trigonal ScTaC (P3m1), (01-13) face
functional: r2SCAN+rVV10
surface energy: 2.2 J/m²